r2SCAN gives CsCl-type TiRu (external pressure of 5 GPa) a density of states N(E) averaged over approximately E_F ± 0.2 eV of 0.224 states/eV per atom and a ⟨v_F⟩ of 7.649 10⁵ m/s.